First-principles data

According to r2SCAN on HSE06 geometries, B on Al's site next to Ge on Al's site in wurtzite AlN (space group P63mc) (charge 0, spin 1/2, about C1 symmetry, nucleus: Al with 4 N at 1.85 to 1.90 Å, 3.24 Å from the atom with the most spin) (remark: this charge is never the stable one) has a ²⁷Al CQ of 2.05 MHz and an integrated spin magnetization in the atom's Voronoi volume of 0.019 electrons.
At the DD-PBE0 on HSE06 geometries level, a nearest-neighbor Mg_Al–N_O pair in alpha-Al2O3 (charge -1, spin 1/2, about C1 symmetry, nucleus: Al with 1 N at 1.86 Å and 5 O at 1.86 to 2.01 Å, 1.86 Å from the atom with the most spin) shows a ²⁷Al CQ of -9.33 MHz and an integrated spin magnetization in the atom's Voronoi volume of 0.000 electrons.